Simulation summary

An O atom (neighbours Ga at 1.82 Å (which has 4 O), Ga at 1.86 Å (3 O), Zn at 1.95 Å (3 O); 2.93 Å from the defect) at an O vacancy (charge 0; the missing O was bonded to 3 Ga; nearest metals Ga at 1.4 Å, Ga at 1.6 Å, Ga at 2.6 Å, Ga at 3.3 Å and Ga at 3.3 Å) in amorphous Ga-Zn oxide (Ga:Zn = 5:1) was studied in DFT-r2SCAN (remark: not checked against measurements; a learned potential made the glass; includes a lasting rearrangement of the glass; with the core hole its sign may differ), where its initial-state O 1s core-level shift (CLS) from the mean O binding energy in the defect-free film equals -0.21 eV and its O 1s binding energy shift in the initial-state approximation, relative to the same atom without the defect equals -0.41 eV.